Simulation summary

r2SCAN run on (110)-oriented beta-Zn2V2O7 surface, 10.1 Å thick film finished: ionization energy = 7.89 eV
LDA run on In2PAs (space group R3m), (11-20) surface, 6.4 Å film finished: ionization energy = 5.21 eV
HSE06 run on (110)-oriented 3C-AlN surface, 9.3 Å thick film finished: ionization energy = 6.49 eV; vs measured: AlN (P63mc): ionisation energy = 9.5 eV (air-exposed epitaxial film, unchanged after sputter and anneal, synchrotron ARUPS)
PBE run on InGaSeTe, neutral Se antisite on the Te site in a sheet, 36-site supercell (remark: doubtful) finished: ionization energy = 5.82 eV